{"formula": "Cs2PaI2Cl4", "sg": "I4/mmm", "xc": "HSE06 hybrid DFT", "theoretical least direct gap [eV]": 3.29}